Simulation summary

Hf1 Ta3 W2 (P4/mmm, No. 123) was studied in HSE06, where its calculated bandgap energy equals 0.00 eV.
Within MACE-MPA-0+D3(BJ) (machine-learned potential), K2CuAuO4 (Amm2) is found to have a B0 of 35 GPa.
Al3 B1 P3 Sb1 (Amm2, No. 38) was studied in PBEsol, where its polycrystalline longitudinal elastic wave velocity vl equals 6.936 km s⁻¹, its aggregate shear-wave velocity VS equals 3.963 km s⁻¹ and its Debye temperature from elastic wave velocities equals 484.0 K.
Cd3 Ga2 (P-3m1, No. 164) was studied in AM05, where its mean atomic volume equals 21.5 Å³/atom.
Al2 Cl2 S1 Se1 (P-1, No. 2) was studied in BEEF-vdW, where its formation energy equals -1.33 eV atom⁻¹.
Within PBEsol, AlSnSe2 (I4/mcm) is found to have a calculated bandgap energy of 0.00 eV.
Within PBEsol, H6 Pd1 Sr1 (R-3m, No. 166) (remark: without LO-TO splitting) is found to have a maximum zone-center phonon frequency (no LO-TO splitting) of 1970 1/cm.
Within LDA, Au1 O6 Sc1 Sr2 (Fm-3m, No. 225) (with the lattice vectors of Ba2ScAuO6) is found to have a calculated bandgap energy of 1.32 eV.